Within DFT-LDA, ordered Hf0.5Zr0.5N(11-20) surface (space group P-6m2, hexagonal) (6.2 Å film) is found to have a surface energy of 3.01 J/m².
Within PBEsol+D3, a (001)-oriented surface of CdO (cadmium monoxide) (space group P4_2/mnm, tetragonal) (7.2 Å film) (remark: doubtful: it includes the strain energy of another functional's geometry) is found to have a surface energy of 1.32 J/m². Experimentally, CdO (Fm-3m) has a mean surface energy of 0.5 J/m² (rough surface enthalpy from heat of dissolution of powder, heat of solution calorimetry).
AsGaIn2P2(100) surface (space group Imm2, orthorhombic) (4.2 Å film) was studied in GGA-PBE, where its surface energy equals 0.44 J/m².
Within GGA-PBE, the (001) surface of rock-salt NaCl (space group Fm-3m) (8.4 Å film) (remark: doubtful: it includes the strain energy of another functional's geometry) is found to have a surface energy of 0.13 J/m². Experiment gives it a surface energy of 0.3 J/m² ((001) face, extrapolated to 0 K, cleavage or contact angle).
ordered Ge0.5Si0.5O2(100) surface (space group P2_1, monoclinic) (13.2 Å film) was studied in GGA-PBE, where its surface energy equals 1.49 J/m².
Within GGA-PBEsol, hcp elemental lithium(0001) surface (20.0 Å film) is found to have a surface energy of 0.52 J/m².
Within GGA-PBEsol, FeSTe(010) surface (space group Pmn2_1, orthorhombic) (19.4 Å film) (remark: doubtful: it includes the strain energy of another functional's geometry) is found to have a surface energy of 1.66 J/m².
Within GGA-PBEsol, ordered CoP0.5As0.5(010) surface (space group Pmn2_1, orthorhombic) (15.6 Å film) is found to have a surface energy of 1.89 J/m².
Within r²SCAN+rVV10, ordered Sn0.5Ge0.5Se0.5Te0.5(11-20) surface (space group R3m, rhombohedral) (4.2 Å film) (remark: doubtful: it includes the strain energy of another functional's geometry) is found to have a surface energy of 0.30 J/m².
AlCo2Ir(010) surface (space group Immm, orthorhombic) (4.1 Å film) was studied in PET-OMat-S (machine-learned potential), where its surface energy equals 1.92 J/m².
Within PET-MAD-S 1.6+D3(BJ) (machine-learned potential), Cl4I2Li3Na3(110) surface (space group P2/m, monoclinic) (6.9 Å film) is found to have a surface energy of 0.29 J/m².
Within PET-MAD-S 1.6 (machine-learned potential), CuAl2-type RhZr2(101) surface (6.3 Å film) is found to have a surface energy of 1.88 J/m².
Within GGA-PBEsol, ordered PbSe0.8Te0.2(110) surface (space group C2/m, monoclinic) (8.2 Å film) is found to have a surface energy of 0.43 J/m².
Within GGA-PBEsol, the (11-20) surface of CdZn4S5 (space group R3m) (3.8 Å film) is found to have a surface energy of 0.37 J/m².
A (10-10)-oriented surface of FePd (iron palladium) (space group R-3m, rhombohedral) (4.6 Å film) was studied in SevenNet-0 (machine-learned potential), where its surface energy equals 1.69 J/m².
A (001)-oriented surface of sylvite (muriate of potash) (9.4 Å film) was studied in PBE+D3(BJ) (remark: doubtful: it includes the strain energy of another functional's geometry), where its surface energy equals 0.22 J/m². Experiment gives it a surface energy of 0.11 J/m² ((001) face, extrapolated to 0 K, cleavage or contact angle).
A (001)-oriented surface of CsSi (cesium monosilicide) (space group Cmcm, orthorhombic) (5.8 Å film) was studied in SevenNet-0 (machine-learned potential), where its surface energy equals 0.38 J/m².
Within WC, In2Ni3Sb2(001) surface (space group C2/m, monoclinic) (10.3 Å film) (remark: doubtful: it includes the strain energy of another functional's geometry) is found to have a surface energy of 1.20 J/m².
Within MACE-MPA-0+D3(BJ) (machine-learned potential), InO3Sc(0001) surface (space group R-3, rhombohedral) (19.2 Å film) is found to have a surface energy of 1.69 J/m².
Co2CuNi2(001) surface (space group Immm, orthorhombic) (6.2 Å film) was studied in GGA-PBEsol, where its surface energy equals 2.93 J/m².
Within DFT-LDA, ordered Sn0.5Ge0.5S(010) surface (space group Cm, monoclinic) (7.9 Å film) (remark: doubtful: it includes the strain energy of another functional's geometry) is found to have a surface energy of 0.36 J/m².
The (11-20) surface of Mg2ZnS3 (space group P-3m1) (5.4 Å film) was studied in GGA-PBEsol, where its surface energy equals 1.04 J/m².
Within MEAM (force field), the (100) surface of FeCoNi (space group I4mm) (6.1 Å film) is found to have a surface energy of 2.16 J/m².
Within MACE-MPA-0 (machine-learned potential), Al4Cu(001) surface (space group C2/m, monoclinic) (11.9 Å film) is found to have a surface energy of 0.74 J/m².
Within MACE-MPA-0 (machine-learned potential), Be3Mn(111) surface (space group Pm-3m, cubic) (5.6 Å film) is found to have a surface energy of 2.22 J/m².
Within SCAN, C2Na2Pt(11-20) surface (space group P-3m1, trigonal) (9.1 Å film) (remark: doubtful: it includes the strain energy of another functional's geometry) is found to have a surface energy of 0.51 J/m².
The (110) surface of AuIn (space group P4/mmm) (13.0 Å film) was studied in WC (remark: doubtful: it includes the strain energy of another functional's geometry), where its surface energy equals 0.46 J/m².
ordered ZnS0.8Te0.2(100) surface (space group I-4m2, tetragonal) (5.8 Å film) was studied in PET-OMat-S (machine-learned potential), where its surface energy equals 0.36 J/m².
The (11-20) surface of Al2AsSb (space group P3m1) (8.4 Å film) was studied in GGA-PBEsol, where its surface energy equals 0.56 J/m².
The (10-10) surface of NiMn (space group R-3m) (3.5 Å film) was studied in r²SCAN (remark: doubtful), where its surface energy equals 3.03 J/m².
Within r²SCAN, CHfMoN(11-20) surface (space group P3m1, trigonal) (9.0 Å film) (remark: doubtful: it includes the strain energy of another functional's geometry) is found to have a surface energy of 2.76 J/m².
NaNbSSe(11-20) surface (space group P-6m2, hexagonal) (5.1 Å film) was studied in PET-MAD-S 1.6 (machine-learned potential), where its surface energy equals 1.04 J/m².